V$_3$W$_2$Os$_3$ (space group Pm) by r²SCAN => energy of formation -0.20 eV per atom